compound	symmetry	system	functional	surface formation energy [J/m²]
Mg$_{4}$Zn$_{3}$(0001) surface	P6$_{3}$/m, No. 176	6.9 Å film	MACE-MPA-0 (machine-learned potential)	0.6